DFT results

compound; space group; theory; remark; highest zone-center phonon [cm-1]
yavapaiite-type BaGeP2O8; C2/m; PBEsol; without LO-TO splitting; 1165
tetragonal ordered MgSe0.4Te0.6; I-4m2; vdW-DF-C09; without LO-TO splitting; 309